Simulation summary

- a-SiO₂ with OH coverage of 4.1 nm⁻², C atom (in a molecule with no bond to the surface; bonded to O and 2 C) of intact adsorbed acetone, coverage = 0.69/nm2: r2SCAN ΔSCF on r2SCAN+rVV10 geometries (remark: not checked against measurements; one small patch, and a learned potential made the glass; the surface is metastable, as it has a lower form; at best metastable, as a reacted form is lower; less sure, as electrons probably drifted into a level that the hole pulls down) core-level C 1s binding-energy shift (relative to C bonded to O and 2 C in gaseous acetone) 0.54 eV, final-state (screening) part of the C 1s shift (relative to C bonded to O and 2 C in gaseous acetone) -0.93 eV
- clean Ru(0001), C atom (bonded to 3 H and C) of intact adsorbed MeCHO, coverage = 0.99/nm2: r2SCAN ΔSCF on r2SCAN+rVV10 geometries (remark: not checked against measurements; at best metastable, as a reacted form is lower) core-level C 1s binding-energy shift (relative to C bonded to 3 H and C in gaseous MeCHO, after adding the adsorbate-free surface's work function) -1.89 eV, initial-state part of the C 1s shift (relative to C bonded to 3 H and C in gaseous MeCHO, after adding the adsorbate-free surface's work function) 0.69 eV, final-state (screening) part of the C 1s shift (relative to C bonded to 3 H and C in gaseous MeCHO, after adding the adsorbate-free surface's work function) -2.58 eV
- a-InGaZnO₄ with OH coverage of 6.9 nm⁻², C atom (bonded to 3 H and N; one of 4 alike) of intact adsorbed SiMe2(NMe2)2, coverage = 0.86/nm2: HSE06 ΔSCF on r2SCAN+rVV10 geometries (remark: not checked against measurements; one small patch, and a learned potential made the glass; the surface is metastable, as it has a lower form; a bond of the surface opens) C 1s core-level binding energy minus that of C bonded to 3 H and one N in SiMe2(NMe2)2(g) -0.47 eV
- Ir(111) with one fcc-bound O atom per four top-layer Ir atoms (2×2 periodicity), C atom (in CH3Ga; bonded to 3 H and Ga) of reacted GaMe3 (split into CH3Ga (on Ir) and 2 × CH3 (on Ir)), coverage = 0.98/nm2: PBEsol ΔSCF on r2SCAN+rVV10 geometries (remark: not checked against measurements; other products may be lower) E_B(C 1s) + Φ(adsorbate-free surface) − E_B(C 1s, C bonded to 3 H and Ga in gas-phase GaMe3) -0.15 eV
- clean MgO(100) surface, C atom (in C2H6N; bonded to 3 H and N; one of 2 alike) of the adsorbed product of the step SiMe3(NMe2) → SiMe3* + NMe2*, coverage = 0.71/nm2: PBEsol ΔSCF on r2SCAN+rVV10 geometries (remark: not checked against measurements; the product may have lower forms) C 1s core-level shift relative to C bonded to 3 H and one N in gas-phase SiMe3(NMe2) -2.19 eV
- Si(100)-(2×1), with one NH2 and one H on each dimer, and every NH2 on the same side of the row, C atom (in CO; bonded to O, and to N and Si of the surface) of reacted CO (turned into CH2NO (with NH2 from the slab, on Si)), coverage 0.85 per nm²: r2SCAN ΔSCF on r2SCAN+rVV10 geometries (remark: not checked against measurements; other products may be lower; less sure, as electrons probably drifted into a level that the hole pulls down) C 1s core-level shift with respect to O-bound C in gaseous CO -5.33 eV, final-state term of ΔBE(C 1s) vs. gas-phase CO (reference C bonded to O) -4.71 eV
- clean RuAl(110) surface, C atom (bonded to O and Co) of intact adsorbed Co(CO)3(NO), coverage = 1.00/nm2: r2SCAN ΔSCF on r2SCAN+rVV10 geometries (remark: not checked against measurements; at best metastable, as a reacted form is lower) binding-energy shift ΔE_b of the C 1s photoemission peak after adding the work function of the surface without adsorbates, taking C attached to O and Co in gas-phase Co(CO)₃(NO) as zero -3.28 eV, initial-state part of the C 1s shift (relative to C bonded to O and Co in gaseous Co(CO)3(NO), after adding the adsorbate-free surface's work function) -0.61 eV, final-state (screening) part of the C 1s shift (relative to C bonded to O and Co in gaseous Co(CO)3(NO), after adding the adsorbate-free surface's work function) -2.67 eV
- clean Mo(110), C atom (bonded to H and 2 C, and to Mo of the surface; C-C 1.44 to 1.46 Å, C-surface Mo 2.20 Å; one of 3 alike) of intact adsorbed PhSH, coverage = 0.89/nm2: RPBE ΔSCF on r2SCAN+rVV10 geometries (remark: not checked against measurements; at best metastable, as a reacted form is lower) core-level C 1s binding-energy shift (relative to C bonded to H and 2 C in gaseous PhSH, 1.39 and 1.39 Å from its heavy neighbours, after adding the adsorbate-free surface's work function) -1.73 eV
- hydroxylated α-Al2O3(0001), with 15.3 bridging OH per nm², C atom (in C4H12NSi; bonded to 3 H and N; one of 2 alike) of the adsorbed product of the step O-H* + SiMe2(NMe2)2 → O-SiMe2(NMe2)* + HNMe2, coverage 0.73 per nm²: HSE06 ΔSCF on r2SCAN+rVV10 geometries (remark: not checked against measurements; the product may have lower forms) C 1s core-level binding energy minus that of C bonded to 3 H and one N in SiMe2(NMe2)2(g) -0.85 eV
- hydroxylated monoclinic HfO2(-111), with 2.3 terminal OH and 2.3 bridging OH per nm², C atom (in C4H12HfN2; bonded to 3 H and N; one of 4 alike) of the adsorbed product of the step O-H* + O-Hf(NMe2)3* → (O)2Hf(NMe2)2* + HNMe2 (earlier: Hf(NMe2)4 binds at O-H and loses NMe2 as HNMe2), coverage 0.76 per nm²: HSE06 ΔSCF on r2SCAN+rVV10 geometries (remark: not checked against measurements; the product may have lower forms) C 1s binding energy shift relative to C bonded to 3 H and one N in gas-phase TDMAH -0.53 eV